* ordered Ga0.5Al0.5Sb (space group P-4m2), Al-site Er, ordered alloy: HSE06 hybrid DFT distance from the Er atom to its nearest neighbour, Sb (charge 0) 2.92 Å, displacement of the Er atom from the lattice site (charge 0) 0.03 Å